Simulation summary

dehydrated a-SiO₂ (1.4 free OH nm⁻², strained and exposed Si), reaction B2H6 → B2H5* + H* (in which further bonds part too, opening one of the surface's Si-O bonds), surface cell area 1.45 nm²; rev-vdW-DF2//r2SCAN+rVV10 (remark: not checked against measurements; one patch of a glass that a learned potential made; other bonds change too; the slab has a lower form); reaction energy from the separated reactants to the adsorbed products: -1.53 eV
bixbyite diindium trioxide in #206, F–Ga complex (FO–GaIn), charge +1, on the In site with 6 O at 2.13 to 2.23 Å, atom: Ga with 5 O at 1.90 to 2.09 Å, part of the defect; HSE06 ΔSCF on r2SCAN geometries (remark: such values missed their lab check, which had only other elements); Ga 2p core-level binding energy shift relative to substitutional Ga on the In site in charge state 0: 0.58 eV
Ge–Si bond cleavage in GeH(OH)₂-SiH₃ (a cluster model of SiGe) by HF₂⁻ in aqueous solution, 3 more waters included explicitly, 1 mol dm⁻³ etchant, proceeds directly with no adduct; PBE0-D3(BJ)/SMD//B3LYP-D4 (remark: this method missed its lab check; ωB97M-V's barriers for Ge and SiGe are far above those from measured etch rates); Gibbs free energy of activation ΔG‡ at 25 °C for the greatest climb from the reactants or any previously reached minimum: 141.6 kJ/mol; log₁₀(k_TST/s⁻¹) per bond (25 °C, [etchant] = 1 M): -12.0
a-Al₂O₃ with a surface OH coverage of 7.2 per nm², reaction OH* + phenol → OPh* + H2O, in-plane cell area 1.11 nm², pressure of the gas 10 Pa; transition-state theory on rev-vdW-DF2//r2SCAN+rVV10 (remark: this method missed its lab check on sticking probabilities; includes a surface proton's move; one patch of a glass that a learned potential made; other bonds change too; the slab has a lower form); lg(r_net / s⁻¹) per site, competing pathways excluded, T = 150 °C: 3.0; lg(r_net / s⁻¹) per site, competing pathways excluded, T = 250 °C: 2.3; lg(r_net / s⁻¹) per site, competing pathways excluded, T = 350 °C: 1.7; lg(r_net / s⁻¹) per site, competing pathways excluded, T = 450 °C: 1.3
fragmentation Ta(NH₃)F₅(a) → TaF₅(a) + NH₃(a) on (10-11)-oriented ε-TaN with nitrogen termination; harmonic transition-state theory on r2SCAN+rVV10//rev-vdW-DF2 (remark: the same calculation in rev-vdW-DF2 missed its lab check on barriers; the barrier may be far too high, as the path may not begin at the reactant's lowest pose); log10(k_1/s⁻¹), forward step, T = 200 °C: -0.8; log10(k_1/s⁻¹), forward step, T = 300 °C: 1.8; log10(k_1/s⁻¹), forward step, T = 400 °C: 3.7; 300 °C reverse rate constant per site at unit coverages, log10(k/s⁻¹): -3.4
(OH)_S in free-standing monolayer GaS; rev-vdW-DF2; equilibrium charge state at midgap: 1 e
clean Mo(110), reaction MoO2Cl2 → MoO2Cl* + Cl* at a full inhibitor layer of acetylacetone (enol) (bound by Hacac → C5H7O2* + ½ H2; 3.3 per nm²), surface cell area 1.54 nm²; r2SCAN+rVV10 (remark: not checked against measurements; an unconfirmed saddle; the adsorbed precursor is ionized, so this holds only at about one per cell); transition-state energy relative to the adsorbed state: 1.22 eV
SiH2(NEt2)2 adsorbed on bare TiN(100), coverage 0.56 per nm², intact; r2SCAN+rVV10; surface deformation energy: 0.39 eV; E(adsorbate in adsorbed geometry) − E(relaxed free adsorbate): 2.12 eV; adsorbate-surface interaction energy E_int at the adsorbed geometry: -5.14 eV; non-local van der Waals contribution to the adsorption energy: -0.99 eV